r²SCAN with HSE06 band edges run on chalcopyrite CuBS2, point defect Cu_i, at the chemical potential limit most favorable to the defect finished: charge-state +1 formation energy (E_F at the VB maximum) = 1.74 eV, charge-state 0 formation energy (E_F at the VB maximum) = 4.07 eV, charge-state -1 formation energy (E_F at the VB maximum) = 6.10 eV
r²SCAN+rVV10 with HSE06 band edges run on Cu2Al2Te3Se [C2, monoclinic], point defect Si_Al, at the chemical potential limit most favorable to the defect finished: formation energy for E_F in the middle of the band gap = 1.13 eV
r²SCAN with HSE06 band edges run on Ag2ZnSiS4 [Pc, monoclinic], point defect Ag_Zn, at the chemical potential limit most favorable to the defect (remark: further charges may be stable) finished: charge-state +1 formation energy (E_F at the VB maximum) = 0.97 eV, charge-state 0 formation energy (E_F at the VB maximum) = 0.60 eV, charge-state -1 formation energy (E_F at the VB maximum) = 1.32 eV
r²SCAN run on Y5Si4 [Pnma, orthorhombic], dilute Zr impurity (remark: it replaces Y) finished: solution energy E_sol at solute saturation = 0.21 eV, solute misfit volume = -7.8 Å³ per solute atom, impurity magnetic moment = 0.6 μB
r²SCAN run on diamond cubic Si [Fd-3m], P on Si's site next to interstitial Si (remark: P_Si–Si_i(0) has rearranged away from the named sites) finished: binding energy E_b for P_Si• + Si_i′ -> (P_Si–Si_i)× (isolated defects minus complex) = 1.24 eV
r²SCAN with HSE06 band edges run on spinel Mg2SiO4, point defect Li_Mg, at the chemical potential limit most favorable to the defect (remark: further charges may be stable) finished: formation energy for E_F in the middle of the band gap = -0.09 eV
HSE run on bixbyite In2O3 [Ia-3], Hf on In's site next to Mg on In's site (remark: the host may rearrange around Mg_In(+1)) finished: binding energy E_b for Fermi level at the host's own trapped hole's level (isolated defects minus complex) = -0.12 eV
r²SCAN+rVV10 with HSE06 band edges run on AgGaTeSe [Cc, monoclinic], point defect F_Se, at the chemical potential limit most favorable to the defect finished: formation energy for E_F in the middle of the band gap = 1.76 eV
r²SCAN run on GdTa3O9(10-2) surface [P2_1/m, monoclinic], top layer 2 O, then 2 O and O finished: site-projected magnetic moment of the outermost Gd atoms = 6.87 μB
r²SCAN+rVV10 run on Sb4Se3S3(001) surface [P2_1/m, monoclinic], top layer Se, then Sb and Se, from the bulk band edges finished: CBM depth below vacuum = 4.21 eV
r²SCAN run on BeCdSn2P4(121) surface [I-4, tetragonal], top layer half a plane of P, then Sn, from the bulk band edges finished: VBM depth below vacuum = 5.28 eV
r²SCAN+rVV10 with HSE06 band edges run on BaB2Se4 [Cccm, orthorhombic], point defect Be_B, at the chemical potential limit most favorable to the defect (remark: further charges may be stable) finished: formation energy for E_F in the middle of the band gap = 0.22 eV
r²SCAN+U run on BaMo0.7Zr0.3(PO4)2 [P-1, triclinic], randomly substituted solid solution finished: formation enthalpy = -2.84 eV/atom
r²SCAN run on Ni2Ta9S6 [P-62m, hexagonal], dilute Mn impurity (remark: it replaces Ni) finished: solution energy E_sol at solute saturation = 0.46 eV, solute misfit volume = 1.6 Å³ per solute atom
HSE run on SrGa2Si2O8 [C2/c], interstitial H finished: (−/+) defect level above the top of the valence band = 4.12 eV, (−/+) defect level below the bottom of the conduction band = 1.74 eV
HSE run on AgAlTeS [Cc], (11-1) surface, ending in Ag over S, from the bulk band edges finished: CBM depth below vacuum = 3.54 eV
r²SCAN run on BaAgZn(0001) surface [P-6m2, hexagonal], top layer Ba, then AgZn finished: work function φ = 2.42 eV
PBE0 run on beta-Ga2O3 [C2/m], C on O's site next to Cl on O's site (remark: C_O–Cl_O(+5) may not be converged; the host may rearrange around C_O–Cl_O(+5)) finished: (+/5+) defect level above the top of the valence band = 2.38 eV
r²SCAN run on Sc8RhPd2 [C2/m], (010) surface, ending in Sc8RhPd2 over Sc8RhPd2 finished: work function φ = 3.53 eV
r²SCAN with HSE06 band edges run on CuBSeS [Cc, monoclinic], point defect F_Se finished: (0/+) defect level above the top of the valence band = 1.35 eV, (0/+) defect level below the bottom of the conduction band = 1.03 eV, (−/0) defect level above the top of the valence band = 1.57 eV, (−/0) defect level below the bottom of the conduction band = 0.80 eV
r²SCAN run on MgHfN2 [R-3m], (21-34) surface, ending in MgHfN2 over MgHfN2, from the bulk band edges finished: VBM depth below vacuum = 4.40 eV
DD-RSH-CAM run on MgCdTe2 [Cm, monoclinic], point defect V_Te, 2a (0.31, 0, 0.44) (remark: further charges may be stable) finished: (0/2+) defect level above the top of the valence band = 1.57 eV, (0/2+) defect level below the bottom of the conduction band = 1.36 eV, (2−/0) defect level above the top of the valence band = 2.37 eV, (2−/0) defect level below the bottom of the conduction band = 0.55 eV
r²SCAN+rVV10 with HSE06 band edges run on CdIn4As4Se [R3m, rhombohedral], point defect N_Se finished: (−/0) defect level above the top of the valence band = 0.04 eV, (−/0) defect level below the bottom of the conduction band = 0.39 eV
PBE0 run on hexagonal La2O3 [P-3m1, trigonal], N_O–N_O (remark: a level of N_O–N_O may be missing) finished: binding energy E_b for N_O′ + N_O′ -> (N_O–N_O)′′ (isolated defects minus complex) = -0.14 eV